{"compound": "TaVO5", "space_group": "C2/m", "system": "+2% biaxial strain in the (001) plane, other dimensions held", "method": "PBE", "strain energy [meV/atom]": 9.783, "average in-plane stress (tensile positive) [GPa]": 4.895}
{"compound": "Ti4VCN4", "space_group": "R3m", "system": "+1.5% biaxial strain in the (0001) plane", "method": "LDA", "electronic DOS in a window of about ±0.2 eV centered on the Fermi energy [states/eV per atom]": 0.477, "strain energy [meV/atom]": 7.721, "average in-plane stress (tensile positive) [GPa]": 8.947}